Calculated properties

crystal, system, theory, trap level Et − Ev (1+/0) [eV], trap depth Ec − Et (1+/0) [eV], trap level Et − Ev (0/1-) [eV], trap depth Ec − Et (0/1-) [eV]
c-Si, substitutional gold complexed with substitutional germanium (Au_Si–Ge_Si), HSE06 hybrid DFT, 0.24, 0.90, 0.72, 0.43